Simulation summary

| Compound | Symmetry | Case | Functional | Remark | Result | measured |
|---|---|---|---|---|---|---|
| Mn1 Pd9 W2 | No. 123 | - | r2SCAN | - | elastic tensor component C13 160.4 GPa; elastic tensor component C33 273.8 GPa; elastic tensor component C44 105.5 GPa; largest on-site spin moment 4.399 Bohr magnetons; ν (Hill average) 0.317; aggregate compressional wave velocity VP 4.963 km s⁻¹ | - |
| Ba2 Br1 Sb1 | No. 166 | - | PBEsol | - | elastic tensor component C13 16.78 GPa; elastic tensor component C33 24.71 GPa; elastic tensor component C44 16.17 GPa; ν (Hill average) 0.264; aggregate compressional wave velocity VP 2.861 km s⁻¹; vt (polycrystal) 1.620 km s⁻¹ | - |
| CdTiN2 | I-42d | - | r2SCAN | - | elastic tensor component C13 130.5 GPa; elastic tensor component C33 180.7 GPa; elastic tensor component C44 67.95 GPa; ν (Hill average) 0.352; aggregate compressional wave velocity VP 6.218 km s⁻¹; vt (polycrystal) 2.970 km s⁻¹ | - |
| Al1 Au1 Mg2 Te4 | No. 121 | - | r2SCAN | - | elastic tensor component C13 38.33 GPa; elastic tensor component C33 59.31 GPa; elastic tensor component C44 20.97 GPa; ν (Hill average) 0.340; aggregate compressional wave velocity VP 3.620 km s⁻¹; vt (polycrystal) 1.781 km s⁻¹ | - |
| H1 I1 Te1 Zr1 | No. 160 | - | rev-vdW-DF2 | - | elastic tensor component C13 9.20 GPa; elastic tensor component C33 38.65 GPa; elastic tensor component C44 8.31 GPa; ν (Hill average) 0.253 | - |
| Cs2SnCl3Br | I4mm | - | PBEsol | - | elastic tensor component C13 8.26 GPa; elastic tensor component C33 32.31 GPa; elastic tensor component C44 3.71 GPa; ν (Hill average) 0.327; aggregate compressional wave velocity VP 2.752 km s⁻¹; vt (polycrystal) 1.397 km s⁻¹ | - |
| Al1 Ba2 Ir1 | No. 160 | - | HSE06 | - | elastic tensor component C13 6.03 GPa; elastic tensor component C33 22.13 GPa; elastic tensor component C44 1.46 GPa; ν (Hill average) 0.381; aggregate compressional wave velocity VP 2.177 km s⁻¹; vt (polycrystal) 0.955 km s⁻¹ | - |
| Mo2 Ni1 W1 | No. 123 | - | r2SCAN | - | elastic tensor component C13 243.2 GPa; elastic tensor component C33 308.0 GPa; elastic tensor component C44 143.6 GPa; ν (Hill average) 0.365; aggregate compressional wave velocity VP 5.433 km s⁻¹; vt (polycrystal) 2.507 km s⁻¹ | - |
| BeZn4Te5 | I-4 | - | PBEsol | - | elastic tensor component C13 40.59 GPa; elastic tensor component C33 76.52 GPa; elastic tensor component C44 35.09 GPa; ν (Hill average) 0.282; aggregate compressional wave velocity VP 3.938 km s⁻¹; vt (polycrystal) 2.170 km s⁻¹ | - |
| Fe5 Nb4 Zr1 | No. 123 | at p = 6 GPa | r2SCAN | - | elastic tensor component C13 131.6 GPa; elastic tensor component C33 298.9 GPa; elastic tensor component C44 59.94 GPa; largest on-site spin moment 1.724 Bohr magnetons; ν (Hill average) 0.339; aggregate compressional wave velocity VP 5.692 km s⁻¹ | - |
| Li2 Nb1 S4 V1 | No. 187 | - | LDA | - | elastic tensor component C13 44.64 GPa; elastic tensor component C33 147.0 GPa; elastic tensor component C44 59.06 GPa; ν (Hill average) 0.212; aggregate compressional wave velocity VP 6.658 km s⁻¹; vt (polycrystal) 4.023 km s⁻¹ | - |
| Cr1 Ni6 Y1 | No. 123 | - | LDA | - | elastic tensor component C13 147.8 GPa; elastic tensor component C33 277.1 GPa; elastic tensor component C44 87.91 GPa; largest on-site spin moment 1.295 Bohr magnetons; element-resolved orbital moment for the most magnetic element 0.001 Bohr magnetons; ν (Hill average) 0.312 | - |
| dizirconium carbide | No. 164 | - | PBEsol | - | elastic tensor component C13 49.05 GPa; elastic tensor component C33 213.0 GPa; elastic tensor component C44 19.98 GPa; ν (Hill average) 0.306 | - |
| Cd1 Pt2 Sc1 | No. 123 | - | r2SCAN | - | elastic tensor component C13 108.8 GPa; elastic tensor component C33 250.5 GPa; elastic tensor component C44 63.64 GPa; ν (Hill average) 0.352 | - |
| Zn2SiTe4 | I-42m | - | PBEsol | - | elastic tensor component C13 28.78 GPa; elastic tensor component C33 48.12 GPa; elastic tensor component C44 29.62 GPa; ν (Hill average) 0.260; aggregate compressional wave velocity VP 3.278 km s⁻¹; vt (polycrystal) 1.867 km s⁻¹ | - |
| Hf3 Ir2 Mn3 Ru4 | No. 123 | - | PBEsol | - | elastic tensor component C13 187.9 GPa; elastic tensor component C33 298.0 GPa; elastic tensor component C44 128.3 GPa; largest on-site spin moment 3.474 Bohr magnetons; ν (Hill average) 0.307; aggregate compressional wave velocity VP 5.011 km s⁻¹ | - |
| Al | R-3m | - | PBEsol | - | elastic tensor component C13 56.36 GPa; elastic tensor component C33 125.9 GPa; elastic tensor component C44 19.46 GPa; ν (Hill average) 0.350; aggregate compressional wave velocity VP 6.517 km s⁻¹; vt (polycrystal) 3.133 km s⁻¹ | Al (Fm-3m): longitudinal speed of sound = 6374 m/s (293 K), transverse speed of sound = 3.04 km/s (298 K); Al (fcc, Fm-3m): Poisson's ratio = 0.33 |
| BeCaO2 | I-42d | - | r2SCAN | - | elastic tensor component C13 100.7 GPa; elastic tensor component C33 129.4 GPa; elastic tensor component C44 84.03 GPa; ν (Hill average) 0.319; aggregate compressional wave velocity VP 7.991 km s⁻¹; vt (polycrystal) 4.118 km s⁻¹ | - |
| Cl8 Sr1 Y2 | No. 123 | - | r2SCAN | - | elastic tensor component C13 14.27 GPa; elastic tensor component C33 60.25 GPa; elastic tensor component C44 8.23 GPa; ν (Hill average) 0.313; aggregate compressional wave velocity VP 4.486 km s⁻¹; vt (polycrystal) 2.340 km s⁻¹ | - |
| Fe2 Mn3 Pt1 | No. 156 | - | r2SCAN | not the ground state | elastic tensor component C13 37.33 GPa; elastic tensor component C33 262.7 GPa; elastic tensor component C44 37.88 GPa; largest on-site spin moment 3.901 Bohr magnetons; ν (Hill average) 0.326; aggregate compressional wave velocity VP 4.187 km s⁻¹ | - |
| Fe1 Hf5 Zn4 | No. 123 | - | LDA | - | elastic tensor component C13 125.5 GPa; elastic tensor component C33 172.2 GPa; elastic tensor component C44 57.64 GPa; largest on-site spin moment 0.642 Bohr magnetons; MCA energy (positive for easy-axis anisotropy) 0.010 meV atom⁻¹; MAE density (easy axis if positive) 0.096 MJ/m³ | - |
| Cd1 N2 Zr1 | No. 141 | - | r2SCAN | - | elastic tensor component C13 133.4 GPa; elastic tensor component C33 193.1 GPa; elastic tensor component C44 104.3 GPa; ν (Hill average) 0.290; aggregate compressional wave velocity VP 6.384 km s⁻¹; vt (polycrystal) 3.474 km s⁻¹ | - |
| Bi1 Li1 Sr1 | No. 187 | - | HSE06 | - | elastic tensor component C13 7.20 GPa; elastic tensor component C33 66.40 GPa; elastic tensor component C44 13.71 GPa; ν (Hill average) 0.212; aggregate compressional wave velocity VP 3.260 km s⁻¹; vt (polycrystal) 1.970 km s⁻¹ | - |
| Al1 Mo2 Rh1 | No. 123 | - | HSE06 | - | elastic tensor component C13 182.9 GPa; elastic tensor component C33 316.5 GPa; elastic tensor component C44 162.8 GPa; ν (Hill average) 0.295; aggregate compressional wave velocity VP 6.554 km s⁻¹; vt (polycrystal) 3.533 km s⁻¹ | - |